B2 AgF: calculated and measured properties

Bulk modulus: experiment: 110 GPa (8-coordinate, high-pressure phase) | calculated: r2SCAN 94 GPa